Computed values

1. alpha-quartz silica (P3221, #154), aluminum–gallium defect pair (Al_Si–Ga_Si), defect charge -1, C1 point symmetry: HSE06 at r²SCAN's lattice interatomic distance d_Al–O from the defect Al, averaged over 3 adjacent O atoms 1.703 Å